Simulation summary

TiSi4C5 in P3m1, No. 156 by GFN1-xTB (tight binding) => volume 11 Å³/atom
Al6P2As3Sb in P-4m2, No. 115 by r2SCAN+D3(BJ)-ATM+SOC => volume 23 Å³/atom
In4P3Te in Pm-3m, No. 221 by TM => calculated band gap 0.0 eV
TiCoCuAl in Pmm2 by RPA@r2SCAN (remark: doubtful: it includes the strain energy of another functional's geometry) => formation energy -0.1 eV/atom
ordered YSc0.5Al0.5N2 in Pmmm, No. 47 by MACE-MPA-0+D3(BJ) (machine-learned potential) => shear modulus (Hill average) 124.6 GPa, Young's modulus (Hill average) 306.6 GPa, Poisson's ratio (Hill average) 0.230, longitudinal speed of sound in a polycrystal 8.337 km/s, transverse speed of sound in a polycrystal 4.938 km/s, elastic Debye temperature 703.2 K
Au2AgCu2Sn in P-4m2, No. 115 by DFT-PBEsol => density of states within about 0.2 eV of the Fermi level 0.369 states/eV per atom, elastic constant C11 96.88 GPa, elastic constant C12 101.9 GPa, elastic constant C13 98.63 GPa, elastic constant C33 157.5 GPa, elastic constant C44 24.48 GPa
IrRhPt10 in C2/m, No. 12, +3% biaxial strain in the (001) plane by DFT-HSE06 => density of states within about 0.4 eV of the Fermi level 1.120 states/eV per atom, mean in-plane stress, positive in tension 4.777 GPa
A15 Mo3Ir, +1% uniaxial strain along [111] by HSE12 => volume 15 Å³/atom